First-principles data

r²SCAN+U predicts that orthorhombic MnRaO2Br in Cmcm has an electron band mass of 2.40 m_e.
r²SCAN predicts that trigonal Mg2Ag3SbO6 in P3_112 has an electron band mass of 0.45 m_e.
r²SCAN+U gives rhombohedral TiWP3O12 in R3c an electron band mass of 8.00 m_e.
r²SCAN+rVV10 predicts that monoclinic NpTlCsSe3 in P2_1/m has an electron band mass of 16.00 m_e.
r²SCAN+rVV10 predicts that triclinic C11H10N2 in P-1 has an electron band mass of 4.90 m_e.
r²SCAN gives monoclinic ZrCu2TeSe2 in C2/m an electron band mass of 0.51 m_e.
r²SCAN+rVV10 predicts that orthorhombic SrRbCl3 in Pnma has an electron band mass of 0.43 m_e.
r²SCAN+rVV10 gives cubic AuSrBaP in F-43m an electron band mass of 0.18 m_e.
r²SCAN+U gives V4O5F7 in P1 an electron band mass of 2.20 m_e.
r²SCAN gives rhombohedral AgCuS2O8 in R-3 an electron band mass of 3.40 m_e.
r²SCAN predicts that rhombohedral Sr3PbC4O12 in R32 has an electron band mass of 5.00 m_e.
r²SCAN+rVV10 predicts that C6H14N4O6 in P21/c has an electron band mass of 19.00 m_e.